Calculated properties

Crystal	Space group	System	measured	Functional	Result
rhombohedral BaAl2HfO6	R32	-	-	DFT-r2SCAN	directionally averaged hole effective mass (harmonic mean) 1.064 m₀
tetragonal Nb7Mo	P4/mmm	-0.75% biaxial strain parallel to (110)	-	GFN1-xTB (tight binding)	volume per atom 18.4 Å^3/atom
tetragonal Ca3Y	P4/nmm	-	-	DFT-r2SCAN	electronic DOS in a window of about ±0.2 eV centered on the Fermi energy 1.272 states/eV per atom
tetragonal Sc5Co4Ge	P4/mmm	-	-	DFT-r2SCAN	aggregate compressional wave velocity V_P 5.694 km/s; transverse sound velocity v_t of the polycrystalline aggregate 3.310 km/s; elastic Debye temperature θ_D 431.8 K
monoclinic Sc2In2P3F3	C2	+1.5% uniaxial deformation along [010]	-	DFT-PBEsol	m_e* 0.22 m₀
hexagonal Kr (krypton)	P63/mmc	pressure: 8 GPa	Kr (solid, Fm-3m) at ambient pressure: band gap = 11.61 eV	DFT (LDA)	calculated energy gap 7.53 eV
tetragonal Pb2Mg2SSe3	P4mm	(110)-plane biaxial strain: +3%, cell clamped out of plane	-	DFT (LDA)	m_e* 0.62 m₀
tetragonal Mo4Nb	I4/m	-	-	DFT-PBEsol	volume per atom 15.7 Å^3/atom